DFT results

An O atom (bonded to 4 Zn; 2.78 Å from the defect) at interstitial H (charge +1; as a hydroxyl; nearest metals Zn at 2.4 Å, Zn at 2.5 Å, Zn at 2.6 Å, Zn at 2.7 Å and In at 2.7 Å) in amorphous In-Zn oxide (In:Zn = 1:2) was studied in LAK on r2SCAN geometries (remark: such values missed their lab check; a learned potential made the glass), where its ¹⁷O C_Q equals 4.17 MHz.